Calculated properties

With Boltzmann equation in r2SCAN, we obtain for Zr6NiBi2 (P-62m) (temperature: 300) (remark: without scattering by electrons; metallic, and in good metals electrons carry most of the heat; the lattice part leaves out scattering by electrons, so may be too high) a BTE-calculated mean phonon thermal conductivity κph at 300 K using the r²SCAN functional of 5.80 W/(m K), a worst-direction phonon thermal conductivity kph at 300 K (Boltzmann transport, r2SCAN) of 5.22 W/(m K) and a ratio of largest to smallest principal lattice thermal conductivity at 300 K from the phonon Boltzmann equation at the r²SCAN level of 1.33.